DFT results

When the Mn interstitial in zinc-blende SiGe (an ordered alloy, charge +1, spin 2, about C3v symmetry, nucleus: Ge with 4 Si at 2.40 to 2.46 Å and 1 Mn at 2.81 Å, 2.81 Å from the atom with the most spin, mean of 3 alike) is calculated with r2SCAN on HSE06 geometries, the spin density integrated over the atom's Voronoi cell is 0.029 electrons.
We ran r2SCAN+rVV10 on the band of the up-and-down vibration of H bonded to three Ru (the higher in wavenumber of 2 such; 3 modes per cell) at the reacting site after the step SiH2* → SiH* + H* (earlier: SiH4 dissociates at its bond to H, then the fragment gives H to the face) on clean Ru(0001) (cell area 1.0 nm²) (remark: such values missed their lab check in r2SCAN+rVV10; one H had left the Si atom beforehand, which the equation doesn't show; the product may have lower forms) and found that its intensity-weighted centroid of the harmonic frequencies is 1214 cm-1 and its vibrational wavenumber in the harmonic approximation with hydrogen exchanged for deuterium is 861 cm-1.
We ran HISS on As on Se's site in zinc-blende ZnSe (F-43m) (net spin 1 μB at charge 0 and 0 μB at charge -1) (remark: the carrier changes its orbital on the way; such barriers missed their lab check, and real ones can be far lower) and found that its classical thermal barrier for electron capture from the 1D configuration-coordinate model, starting charge state 0 is 0.68 eV, its Marcus electron-capture barrier, q = 0 is 1.26 eV and its nonradiative hole capture barrier in the Marcus approximation, charge state -1 before capture is 0.03 eV.
We ran PBE0-D3(BJ) on r2SCAN+rVV10 geometries on the reaction Si-CH3 + HBr → Si-Br + CH4 of one molecule with one Si-CH3 bond in porous organosilicate glass (SiCOH) with two methyl groups to three Si (modelled as Si27C18O45H54) (at one 1.84 Å bond picked as typical, with the attacked Si bonded to 3 O and 1 C, and the leaving C to 3 H and 1 Si at angles of 110°, 111° and 111° to the bond) (remark: the glass is a bond-switching model) and found that its theoretical E$_{LUMO}$ − E$_{HOMO}$ at Γ for the starting cell without the molecule is 7.77 eV, its theoretical E$_{g}$ (supercell, Γ, pre-reaction complex) is 7.57 eV, its theoretical gamma-point energy gap of the simulation cell at the TS geometry is 5.67 eV and its theoretical supercell band gap at Γ in the product state is 7.48 eV.
We ran r2SCAN+rVV10 on FE Hf$_{0.5}$Zr$_{0.5}$O$_{2}$(111) (Pca2_1) between (111)-oriented platinum plates with no voltage across them (6 cation planes thick, ordered alloy, fcc Pt strained to fit the film, abrupt single-domain model, polarization counted from cubic fluorite, with 1/2 O removed and 1/2 N added for each outermost cation at its top interface, polarized toward the top interface) (remark: not checked against measurements) and found that its mean bulk cation–anion polar displacement along the out-of-plane direction is 0.17 Å.
When a near-interfacial In DB backed by one O and two P in the Al$_{2}$O$_{3}$/InP(001) heterostructure (In-terminated substrate) (0.4 Å into the InP from interface 2, the lower cation-terminated (001) face of InP against Al2O3, total charge 0, reaction: In-H + H2O → In-OH + H2) is calculated with RPBE + transition-state theory with a kT/h prefactor (remark: one path at one site in one model; an end point may not be fully relaxed; not checked against measurements), the common logarithm of the zero-point-corrected back-reaction rate in s⁻¹ at 125 °C is -3.8 and the common logarithm of the zero-point-corrected back-reaction rate in s⁻¹ at 400 °C is 3.2.
When RuCl2(CO)(ads) → RuCl2(ads) + CO(ads) on mixed-terminated (Al/Ru) RuAl(110) is calculated with harmonic transition-state theory on rev-vdW-DF2 (remark: this method missed its lab check on barriers; the saddle has no imaginary mode on a rigid slab; the saddle is mainly another motion than the bond's breaking), the log10 k$_{fwd}$ (s⁻¹) at 200 °C is 9.2, the log10 k$_{fwd}$ (s⁻¹) at 300 °C is 9.8, the log10 k$_{fwd}$ (s⁻¹) at 400 °C is 10.3 and the base-10 logarithm of the per-site reverse rate constant in s⁻¹ at 300 °C and unit coverages is 7.2.
When a tetragonal P4mm PbZr$_{0.5}$Ti$_{0.5}$O$_{3}$(001) ferroelectric capacitor with Au(001) electrodes under short-circuit boundary conditions (16 cation planes thick, ending in (Zr,Ti)O2 below and PbO above, ordered alloy, fcc Au strained to fit the film, abrupt single-domain model, polarized toward the top interface) is calculated with LDA on r2SCAN+rVV10 geometries (remark: the same calculation in HSE06 missed its lab check; sensitive to the k-mesh), the electron barrier height for polarization directed away from the interface is 1.67 eV, the Φ$_{n}$ (P pointing toward the interface) is 0.68 eV, the hole Schottky barrier height with polarization pointing away from the interface is 0.69 eV and the φ$_{Bp}$ at the interface where P points from the film into the electrode is 1.67 eV.
When the Ru interstitial in InAlP$_{2}$ (P$\bar{4}$m2) is calculated with r2SCAN with HSE06 band edges (remark: a lower state may be missing; less sure for a partly filled d or f shell), the double donor level (2+/+) above E$_{v}$ is 0.62 eV, the double donor level (2+/+) below E$_{c}$ is 1.64 eV, the donor level (+/0) above E$_{v}$ is 1.10 eV and the donor ionization energy (+/0) is 1.16 eV.
When the gas-phase ion-pair formation e⁻ + Ta(NtBu)(NMe2)2 → Ta(NtBu)(NMe2)⁻ + NMe2⁺ (rearranged) + e⁻ is calculated with ωB97M-V//ωB97X-D3(BJ) (remark: not checked against measurements), the thermodynamic energy threshold E$_{thr}$ at 0 K is 9.02 eV.
We ran DD-PBE0 on HSE06 geometries on F on O's site next to W on Hf's site in HfZrO4 (Pc) (polar orthorhombic phase, Hf and Zr in alternate (001) planes, charge 0, spin 3/2, on the O site with 2 Hf and 1 Zr at a mean 2.11 Å, about C1 symmetry, nucleus: O with 2 Zr at 2.01 to 2.14 Å and 1 W at 2.06 Å, 2.06 Å from the atom with the most spin) and found that its isotropic hyperfine interaction with the oxygen-17 nucleus is -1.45 MHz, its anisotropic part b of the ¹⁷O hyperfine interaction (A∥ = a$_{iso}$ + 2b) is 2.08 MHz and its spin density integrated over the atom's Voronoi cell is 0.113 electrons.
We ran HSE06 on Ag substituting for Li in ferroelectric lithium tantalate (μ$_{i}$ = μ$_{i}$(pure element) for every species) (remark: not checked against measurements) and found that its defect formation energy at mid-gap is 4.26 eV, its preferred defect charge q with the electron chemical potential at mid-gap is 0.00 e, its energy of formation for net charge +4 with the electron chemical potential at the VBM is -0.62 eV, its energy of formation for net charge +3 with the electron chemical potential at the VBM is 0.15 eV, its energy of formation for net charge +2 with the electron chemical potential at the VBM is 1.08 eV and its energy of formation for net charge +1 with the electron chemical potential at the VBM is 2.60 eV.